formula; space group; system; functional; remark; heat of formation [eV atom⁻¹]
hexagonal CaSr5; P-62m, no. 189; -; DFT (r2SCAN); -; 0.0
Pb3SnSe4; Cmmm; -; hybrid DFT (HSE06); -; -0.6
In2SeS; Imm2; sheet, 1 layer; PBEsol+D3(BJ); doubtful: it includes the strain energy of another functional's geometry; -0.4
trigonal La2BaSe3; P-3m1, no. 164; -; hybrid DFT (HSE06); doubtful: it includes the strain energy of another functional's geometry; -2.2
monoclinic ordered Sn0.5Ge0.5Se; P2_1/c, no. 14; -; rev-vdW-DF2; -; -0.4
trigonal Cu3Ca2; P-3m1, no. 164; -; hybrid DFT (HSE06); doubtful: it includes the strain energy of another functional's geometry; -0.1
Hf3Zr3CoSb2; P-62m; -; SCAN+rVV10; doubtful: it includes the strain energy of another functional's geometry; -0.6
orthorhombic VCl2I; Cmcm, no. 63; -; DFT (r2SCAN); doubtful: it includes the strain energy of another functional's geometry; -1.4